DFT results

- α-cristobalite SiO₂(101) surface with 4.9 single silanol groups per nm², band of the C-H stretch of CH bonded to two C and Hf (5 modes per cell) at the reacting site before the step O-Hf(C5H5)(NMe2)(OH)* + H2O → O-Hf(C5H5)(OH)2* + HNMe2 (earlier: HfCp(NMe2)3 binds at O-H and loses NMe2 as HNMe2, then H2O replaces the grafted group's NMe2 with OH, releasing HNMe2), 1.6 nm² cell: rev-vdW-DF2 (remark: such values missed their lab check in r2SCAN+rVV10) harmonic vibrational frequency (intensity-weighted average) 3139 cm-1
- hydroxylated alpha-Al₂O₃ (0001) carrying 15.3 × 10¹⁴ bridging OH/cm², band of the bend of OH bonded to two Al (the lower in wavenumber of 2 such; 2 modes per cell) at the reacting site before the step O-H* + RuCp2 → O-Ru(C5H5)* + CpH, 1.4 nm² cell: r²SCAN+rVV10 (remark: such values missed their lab check in r2SCAN+rVV10; less sure, as it couples to atoms that were held) harmonic vibrational frequency (intensity-weighted average) 789 cm-1, harmonic vibrational frequency upon H-to-D isotopic substitution 626 cm-1